Computed values

Formula; Case; Functional; Remark; Initial-state Bader charge of C (no core hole) [e]; Final-state Bader charge of C, including the core-hole charge [e]; Core-hole-induced increase in the adsorbate's Bader electron count (overestimates CT); Highest minus lowest initial-state C 1s core-level shift (CLS) among like atoms [eV]
non-crystalline SiO2 carrying 4.1 OH per nm² of surface; "C atom (in a molecule with no bond to the surface; bonded to H and 2 C; one of 5 alike) of intact adsorbed aniline, coverage 0.69 per nm²"; r2SCAN on r2SCAN+rVV10 geometries; "one small patch, and a learned potential made the glass; the surface is metastable, as it has a lower form"; 0.05; -1.24; 0.07; 0.22